Calculated properties

compound & space group & system & functional & result \\
\hline
PdAu7 & Fm-3m & - & r2SCAN meta-GGA & compression modulus 158 GPa \\
ordered AlSb$_{0.5}$P$_{0.5}$ & I-42d, tetragonal & - & r²SCANh, of the electrons alone, at long wavelengths & birefringence magnitude 0.005; refractive index 2.944 \\
Ba$_{2}$CuIrO$_{6}$ & I4/m, tetragonal & - & r2SCAN meta-GGA & net magnetization 0.00 Bohr magnetons per atom \\
Ca2AlO4 & I4/mmm & (110) surface & r2SCAN meta-GGA & E$_{surf}$ 0.95 J m-2 \\
FeRh6B3 & Cm & - & r2SCAN meta-GGA & compression modulus 245 GPa \\
LaZn$_{2}$ & Imma, orthorhombic & - & r2SCAN meta-GGA & compression modulus 50 GPa \\
ZrSeBr & Pmmn, orthorhombic & - & rev-vdW-DF2 & volume per atom 25.4 Å^3/atom \\
KTa$_{3}$O$_{8}$ & P2$_{1}$/c, monoclinic & - & Boltzmann equation in r²SCAN & fractional contribution of intermode tunnelling to κ$_{ph}$ at room temperature from the phonon Boltzmann equation in r2SCAN 26.35 %; r2SCAN anisotropy ratio (max/min) of the lattice thermal conductivity κ$_{L}$ at room temperature 2.17; lowest directional κ$_{L}$ at room temperature (r2SCAN) 1.46 W/(m·K); r2SCAN average phonon linewidth-to-frequency ratio at room temperature 2.4 %; average lattice thermal conductivity at room temperature from the Boltzmann transport equation with r2SCAN 2.12 W/(m·K) \\
Y$_{3}$GaTe$_{2}$ & Immm, orthorhombic & - & r2SCAN meta-GGA & net magnetization 0.00 Bohr magnetons per atom \\
Dy$_{3}$Al$_{4}$ & Immm, orthorhombic & - & r²SCAN, from the optical spectrum & Drude plasma energy ħω_p 3.84 eV \\
tricalcium uranate & R-3, rhombohedral & - & r²SCAN+rVV10 & net magnetization 0.00 Bohr magnetons per atom \\
Sr$_{2}$ZnAl & Amm2, orthorhombic & spin-orbit: if heavy & r2SCAN meta-GGA & α²F-weighted log-average phonon energy from r2SCAN, including any correction for SOC 11.1 meV; λ⟨ω²⟩ (r2SCAN, with any SOC correction) 78 meV² \\